r²SCAN+rVV10 run on LiEuSb in Pnma, (100) surface, ending in half a plane of Eu over Li finished: average surface stress (fxx + fyy)/2 (positive in tension) = 0.3 N/m
r²SCAN+rVV10 run on BaCaAg2As2 in P-3m1, (0001) surface, ending in half a plane of Ba over As, from the bulk band edges (remark: The ionisation energy lies outside the usual range, so it may be wrong) finished: electron affinity (EA) = 1.12 eV